Calculated properties

According to HSE06, an O vacancy with added H near the interface of amorphous Al2O3 on β-Ga2O3(-201) (6.0 Å into the β-Ga2O3 from interface 1) (remark: one site in one model; not checked against measurements) has a binding energy (positive if bound) relative to interstitial H 4.3 Å into the β-Ga2O3 (Fermi level at the CBM of β-Ga2O3) of 1.03 eV.